Calculated properties

compound, symmetry, case, functional, remark, result
orthorhombic Ag₂PdF₃Br, "Amm2, orthorhombic", -, HSE06 hybrid DFT, doubtful: it includes the strain energy of another functional's geometry, formation energy from the elements -1.00 eV/atom
orthorhombic InAl₃Sb₄, "Pmm2, orthorhombic", "[100] axis strained by +1.6%, remaining dimensions unchanged", DFT (PBEsol), -, wavenumber of the lowest-lying optical phonon at the Brillouin zone centre (negative if imaginary) 44.84 cm^-1
tetragonal BaAgGe, "P4/nmm, tetragonal", -, PET-OMat-S (machine-learned potential), -, volume 28.6 Å^3/atom
tetragonal Mg₄Cd₃O₇, "I4/mmm, tetragonal", -, PET-OMAD-S (machine-learned potential), without LO-TO splitting, ω_max(Γ) 634 cm^-1
orthorhombic Ba₆NaCd₂In₃, "Immm, orthorhombic", biaxially strained by +1% in the (010) plane, r2SCAN meta-GGA, -, distance from sodium to the furthest atom in its first coordination sphere 4.264 Å; strain along the (010) plane normal -0.928 %
tetragonal YInGa₂N₄, "I4̄, tetragonal", -, PET-OMat-S (machine-learned potential), -, wavenumber of the lowest-lying optical phonon at the Brillouin zone centre (negative if imaginary) 140.2 cm^-1
Ca3MgAg2, P4/mmm, -, r2SCAN meta-GGA, -, lattice parameter a 3.692 Å; c 11.92 Å; density ρ 3.682 g/cm^3; mean distance to the closest neighbouring atom 3.231 Å; mean nearest-neighbour (NN) distance of silver for a coordination number of 8 3.196 Å
tetragonal Ag₂GeSn, "P4/mmm, tetragonal", -, r2SCAN meta-GGA, doubtful, average band velocity magnitude at E_F 10.70 10⁵ m/s